Task: estimate the ωB97X-D3(BJ) result for the gas-phase abstraction SiH(N(CH3)2)3 + H → SiH(N(CH2)(CH3))(N(CH3)2)2 + H2.
Answer: interatomic distance for the second product's new H-H bond 0.76 Å and order of the new H–H bond in the second reaction product from Mayer analysis 1.00